First-principles data

the (100) intermetallic Mn₃Ga₂Al₂ surface [C2/m] (4.0 Å thick layer) was studied in N12, where its magnetization M equals 1.13 μB/atom.

Si substituting for C (site 2 of 4) in Hf5Ti2C7 [C2/m] (1 in 21) was studied in HSE06 hybrid DFT, where its near-Fermi-level density of states (DOS, window half-width ≈ 0.4 eV) equals 0.122 states/eV per atom.

Within WC, a Sb substitutional on Si (site 1 of 3) in magnesium silicide Mg₉Si₅ [P6₃/m] (1 of 10 replaced) is found to have a near-Fermi-level density of states (DOS, window half-width ≈ 0.4 eV) of 0.174 states/eV per atom.

The neutral Cu vacancy (site 1 of 7) in intermetallic Cu₁₄ZnSn [Amm2] (48-atom supercell) was studied in r2SCAN meta-GGA, where its average nearest-neighbor outward relaxation at the defect site equals -0.027 Å and its maximum host-atom displacement Δr_max equals 0.068 Å.

the (100) ordered MgSe₀.₈Te₀.₂ surface [I4̄m2] (4.3 Å thick layer) was studied in HSE06 hybrid DFT, where its ionization energy equals 6.23 eV.

Within HSE06 hybrid DFT, Cd₃HgSSe₃ [Amm2] is found to have a calculated bandgap energy of 1.08 eV.

Within r2SCAN meta-GGA, a (110) slab of zirconium titanium molybdenum nitride Zr₃TiMo₂N₆ [C2/m] (8.9 Å thick layer) is found to have a work function of 2.50 eV.

A Co substitutional on Ir in intermetallic Ti₂Ir₂Au [P4/mbm] (1 of 12 replaced) was studied in HSE06 hybrid DFT (remark: doubtful: it includes the strain energy of another functional's geometry), where its substitution energy equals 1.61 eV.

Hf₃Se₉TeV₂ [P3m1] was studied in r2SCAN+D3(BJ), where its lattice parameter along the a axis equals 3.666 Å and its lattice parameter c equals 30.81 Å.

intermetallic CaAu₃Al₇ [R3̄c] was studied in DFT (PBEsol), where its near-Fermi-level density of states (DOS, window half-width ≈ 0.4 eV) equals 0.340 states/eV per atom.

Within HSE06 hybrid DFT, rutile tin(IV) oxide is found to have a calculated widest band gap in the vicinity of the Fermi level of 2.905 eV and a calculated energy gap between occupied and unoccupied states of 2.905 eV. Experiment gives it a band gap of 3.7 eV (n-type).

Neutral Sb on the Sc site in scandium silver antimonide ScAg₂Sb [P4/mmm] (32-atom host supercell, chemical potentials taken from the elemental phases) was studied in r2SCAN+SOC (remark: doubtful: it includes the strain energy of another functional's geometry), where its ΔEf equals 3.66 eV.